Calculated properties

We ran DFT (r2SCAN) on DyFe₂B₂ (space group I4/mmm, no. 139) and found that its density of electronic states at εF is 0.33 per eV per atom.

When Pr₄SmN₅ (space group I4, no. 79) is calculated with DFT (r2SCAN), the valence-band separation Ev1 − Ev2 is 0.00 eV.

When ZrPdAl2 (space group Cmcm) is calculated with DFT (r2SCAN), the principal component of the electric field gradient at the zirconium site is -3.58 ×10²¹ V/m², the η of the EFG at Zr is 0.46, the Zr quadrupolar coupling magnitude is 15.2 MHz, the highest NQR transition frequency for Zr is 4.40 MHz, the principal component of the electric field gradient at the palladium site is 6.51 ×10²¹ V/m² and the η of the EFG at Pd is 0.33.

We ran r²SCAN+rVV10 on C₁₀H₇BF₂ (space group P2₁/c, no. 14) and found that its valence-band separation Ev1 − Ev2 is 0.00 eV.

We ran hybrid DFT (HSE06) on CuNiF5 (space group P-1) and found that its calculated electronic band gap is 0.7 eV.

When MnFe₅(PO₄)₆ (space group P1, no. 1) is calculated with r²SCAN+U, the B/G is 3.58, the longitudinal speed of sound is 7.67 km s⁻¹, the vt is 3.46 km s⁻¹, the average acoustic velocity is 3.90 km s⁻¹, the TD is 510 K and the κph,min is 1.6 W m⁻¹ K⁻¹.

We ran DFT (r2SCAN) on Cu3Mn3Se8 (space group R-3m) and found that its density of electronic states at εF is 0.58 per eV per atom.

We ran r²SCAN+rVV10 on Na₂SbAsTe₄ (space group P2/m, no. 10) and found that its 4p-projected electron count per As site in the occupied bands is 2.9, its VBM-referenced center of mass of the occupied As 4p partial DOS is -4.04 eV, its 5s-projected electron count per Te site in the occupied bands is 1.8, its VBM-referenced center of mass of the occupied Te 5s partial DOS is -10.81 eV, its 5p-projected electron count per Te site in the occupied bands is 4.5 and its VBM-referenced center of mass of the occupied Te 5p partial DOS is -2.25 eV.

When rutile MoO₂ (space group P4₂/mnm, no. 136) is calculated with r²SCAN+U, the principal component of the electric field gradient at the molybdenum site is 10.7 ×10²¹ V/m², the η of the EFG at Mo is 0.97, the Mo quadrupolar coupling magnitude is 5.67 MHz, the highest NQR transition frequency for Mo is 1.51 MHz, the principal component of the electric field gradient at the oxygen site is 1.01 ×10²¹ V/m² and the η of the EFG at O is 0.49.

We ran hybrid DFT (HSE06) on K2IrH6 (space group Fm-3m) and found that its calculated electronic band gap is 2.0 eV.

When Gd₃NpO₄Br₄ (space group Amm2, no. 38) is calculated with r²SCAN+rVV10, the electron effective mass along a is 3.5 m_e, the conduction-band effective mass along b is 3.8 m_e and the c-axis electron effective mass is 11 m_e.

When La₂PSe (space group Pmmn, no. 59) is calculated with r²SCAN+rVV10, the average Bader volume of La is 22.9 Å³, the average Bader volume of P is 32.4 Å³ and the average Bader volume of Se is 33.3 Å³.

We ran DFT (r2SCAN) on Sr₂Pd₄GeP₃ (space group P4̄m2, no. 115) and found that its ε″ (interband, 0.5 eV) is 64, its ε″ (interband, 0.75 eV) is 38, its ε″ (interband, 1 eV) is 28, its ε″ (interband, 1.25 eV) is 23, its ε″ (interband, 1.5 eV) is 17 and its ε″ (interband, 2 eV) is 9.4.

When MgMnRhCu (space group I4̄m2, no. 119) is calculated with DFT (r2SCAN), the cell volume per atom is 14 A^3/atom.

We ran r²SCAN+rVV10 on C₁₁H₁₅NO₇S₂V (space group P1̄, no. 2) and found that its μ0M is 0.032 T.

When Tl₃PaV₂Se₆ (space group C2/m, no. 12) is calculated with r²SCAN+rVV10 shifted to the HSE06 gap, the long-wavelength refractive index is 3.08, the high-frequency dielectric constant ε∞ is 9.48, the index of refraction at 589 nm is 3.62, the double refraction at long wavelengths is 0.018, the birefringence (λ = 589 nm) is 0.484 and the photon energy at which the direct absorption coefficient reaches 1 μm⁻¹ is 1.55 eV.